Q: What does optB88-vdW//rev-vdW-DF2 give for Ru(dmbd)(CO)3 adsorbed on Ru(0001) precovered with 7.5 H per nm² (1.59 nm² cell, dmbd: 2,3-dimethylbutadiene) (remark: the same calculation in rev-vdW-DF2 missed its lab check on clean surfaces; a ligand is bound by another atom than usual; an adsorbed state may be short-lived)?
A: The change in adsorption energy from the clean surface (positive if weaker) is 0.25 eV.

Task: estimate the rev-vdW-DF2 result for Mo(PhEt)2 adsorbed on Mo(110) precovered with 9.1 O per nm² (1.75 nm² cell, PhEt: ethylbenzene) (remark: this method missed its lab check on clean surfaces; includes a transfer of charge that depends on the cell, and is probably overstated; it binds differently on the clean surface).
Answer: change in adsorption energy from the clean surface (positive if weaker) 0.44 eV

Q: What does r2SCAN+rVV10//rev-vdW-DF2 give for additional H adatom on Rh(111) already carrying 7.6 H atoms/nm² (A = 1.57 nm²) (remark: the same calculation in rev-vdW-DF2 missed its lab check on clean surfaces; the slab's lower magnetic state isn't used; the clean surface's cell may differ in width)?
A: The change in adsorption energy from the clean surface (positive if weaker) is 0.02 eV.

Task: estimate the optB88-vdW//rev-vdW-DF2 result for COOH on Ir(111) with 1.9 preadsorbed MeCp ligands per nm² (A = 1.61 nm²) (remark: the same calculation in rev-vdW-DF2 missed its lab check on clean surfaces; the clean surface's cell may differ in width).
Answer: change in adsorption energy from the clean surface (positive if weaker) -0.09 eV